DFT results

Compound  Space group  Functional  Average distance d_avg from Sr to the 12 nearest atoms [Å]
BaSrTiPbO6  No. 25  GGA-PBE  2.981